DFT results

formula; space group; method; enthalpy of formation [eV per atom]
ZrSnTe10; #38; r2SCAN+rVV10; -0.2